First-principles data

We ran r²SCAN+SOC on Cu₆InTi (space group Pmm2) (1/1 SL) and found that its density of states within about 0.4 eV of the Fermi level is 0.478 states/eV per atom. We ran MS2 on GaGeTi₂ (space group P6₃/mmc) and found that its density of states within about 0.4 eV of the Fermi level is 0.595 states/eV per atom. When CaIrPtSi₂ (space group P4/nmm) is calculated with rMS-RPBEl, the density of states within about 0.4 eV of the Fermi level is 0.354 states/eV per atom. When AuB₂ (space group P6/mmm) is calculated with TM, the density of states within about 0.4 eV of the Fermi level is 0.328 states/eV per atom. When AuBa₂Pt₂Sr₂Zn (space group P6̄m2) (2/2 SL) is calculated with r²SCAN+SOC, the density of states within about 0.4 eV of the Fermi level is 0.636 states/eV per atom. We ran DFT (PBEsol) on AlGaVZn (space group Pmm2) (2/2 SL) and found that its density of states within about 0.4 eV of the Fermi level is 0.573 states/eV per atom. When AuPd (space group Pm3̄m) (1/1 SL) is calculated with DFT (PBEsol) (remark: doubtful: the average over energy may be far from the value at the Fermi level itself, and can even change the other way), the density of states within about 0.4 eV of the Fermi level is 0.836 states/eV per atom. When CoIrMo₂ (space group I4/mmm) is calculated with DFT (PBEsol), the density of states within about 0.4 eV of the Fermi level is 0.676 states/eV per atom, the shear modulus (Hill average) is 154.7 GPa, the Young's modulus (Hill average) is 397.9 GPa, the elastic constant C11 is 420.5 GPa, the elastic constant C12 is 278.7 GPa and the elastic constant C13 is 221.2 GPa. We ran WC on Ag₂BiSb (space group Pmma) (1/1 SL) and found that its density of states within about 0.4 eV of the Fermi level is 0.436 states/eV per atom. When FeCo4ZnGa2 (space group P4/mmm) is calculated with DFT (PBEsol), the density of states within about 0.4 eV of the Fermi level is 0.651 states/eV per atom, the spin polarisation near the Fermi level is -7.15 %, the largest spin moment on one atom is 2.694 μB, the magnetocrystalline anisotropy (positive for an easy axis) is 0.009 meV/atom, the magnetocrystalline anisotropy per volume (positive for an easy axis) is 0.130 MJ/m³ and the orbital moment of the most magnetic element is 0.051 μB. When AlFe₂GaNi₂Ti₂ (space group P4̄m2) is calculated with MS0, the density of states within about 0.4 eV of the Fermi level is 0.387 states/eV per atom, the spin polarisation near the Fermi level is 76.17 % and the largest spin moment on one atom is 1.009 μB. We ran DFT-LDA on ordered Ni₃Si₀.₅Ge₀.₅ (space group Fm3̄m) (1/1 SL) and found that its density of states within about 0.4 eV of the Fermi level is 0.654 states/eV per atom. When CrVW₆ (space group Pmmm) (1/1 SL) is calculated with OFR2, the density of states within about 0.4 eV of the Fermi level is 0.479 states/eV per atom. We ran MS0 on TiAu5 (space group Cmmm) and found that its density of states within about 0.4 eV of the Fermi level is 0.517 states/eV per atom, its spin polarisation near the Fermi level is 21.17 % and its largest spin moment on one atom is 0.754 μB. We ran SG4 on Cu₂SSnTe₂ (space group Imm2) and found that its density of states within about 0.4 eV of the Fermi level is 0.270 states/eV per atom. We ran r²SCAN+D3(BJ) on ordered Ta₀.₅Nb₀.₅S₂ (space group P6̄m2) (1/1 SL) and found that its density of states within about 0.4 eV of the Fermi level is 0.650 states/eV per atom. When CrPt₂V (space group P4/mmm) (1/1 SL) is calculated with TM, the density of states within about 0.4 eV of the Fermi level is 0.907 states/eV per atom, the spin polarisation near the Fermi level is 16.81 % and the largest spin moment on one atom is 0.858 μB. When V3Cr3Sn2 (space group R-3) (2 + 2 superlattice) is calculated with rVV10, the density of states within about 0.4 eV of the Fermi level is 0.772 states/eV per atom. We ran DFT (PBEsol) on Cu₂Ga₃Sc (space group P6/mmm) and found that its density of states within about 0.4 eV of the Fermi level is 0.307 states/eV per atom. We ran HISS on CoFeHf₂Ni₂Zr₂ (space group Amm2) (1/1 SL) and found that its density of states within about 0.4 eV of the Fermi level is 0.564 states/eV per atom. When CTi₂ (space group I4₁/amd) is calculated with r²SCAN+rVV10, the density of states within about 0.4 eV of the Fermi level is 0.672 states/eV per atom. We ran HSE06 hybrid DFT on SSb₃Te (space group P2/m) (1/1 SL) and found that its density of states within about 0.4 eV of the Fermi level is 0.306 states/eV per atom. When Cu₃In (space group I4/mmm) is calculated with vdW-DF3-opt1, the density of states within about 0.4 eV of the Fermi level is 0.282 states/eV per atom. We ran HSE06 hybrid DFT on TiAlRu (space group Pmma) (2 + 2 superlattice) and found that its density of states within about 0.4 eV of the Fermi level is 0.440 states/eV per atom. We ran r2SCAN meta-GGA on antiperovskite AlCLu₃ and found that its density of states within about 0.4 eV of the Fermi level is 0.229 states/eV per atom. When L12 Ni₃Pt is calculated with DFT (PBEsol), the density of states within about 0.4 eV of the Fermi level is 1.531 states/eV per atom, the spin polarisation near the Fermi level is -48.76 %, the largest spin moment on one atom is 0.681 μB, the magnetocrystalline anisotropy (positive for an easy axis) is 0.000 meV/atom, the magnetocrystalline anisotropy per volume (positive for an easy axis) is 0.000 MJ/m³ and the orbital moment of the most magnetic element is 0.024 μB. When W2IrRh (space group Pmma) (1 + 1 superlattice) is calculated with DFT (PBEsol), the density of states within about 0.4 eV of the Fermi level is 0.685 states/eV per atom. We ran DFT (PBEsol) on Co₂Fe₂IrNi (space group P2) (1/1 SL) and found that its density of states within about 0.4 eV of the Fermi level is 1.347 states/eV per atom, its spin polarisation near the Fermi level is -3.54 % and its largest spin moment on one atom is 2.425 μB. When YLuBiO2 (space group Cmme) (2 + 2 superlattice) is calculated with DFT (PBEsol), the density of states within about 0.4 eV of the Fermi level is 0.093 states/eV per atom. When CrFeGeSi (space group P4/nmm) (1/1 SL) is calculated with DFT (PBEsol), the density of states within about 0.4 eV of the Fermi level is 0.989 states/eV per atom, the spin polarisation near the Fermi level is -46.31 %, the largest spin moment on one atom is 0.989 μB, the magnetocrystalline anisotropy (positive for an easy axis) is 0.005 meV/atom, the magnetocrystalline anisotropy per volume (positive for an easy axis) is 0.071 MJ/m³ and the orbital moment of the most magnetic element is 0.018 μB. We ran r2SCAN meta-GGA on AsCa₂H₂Mn₂Sb (space group P2₁/m) (2/2 SL) (remark: not the ground state) and found that its density of states within about 0.4 eV of the Fermi level is 0.473 states/eV per atom, its spin polarisation near the Fermi level is 0.02 % and its largest spin moment on one atom is 3.307 μB. When Nb2Cr3Co (space group R-3m) is calculated with r2SCAN meta-GGA (remark: doubtful: the cells may be in different spin or electronic states, so their differences needn't come from the stated change), the density of states within about 0.4 eV of the Fermi level is 1.293 states/eV per atom.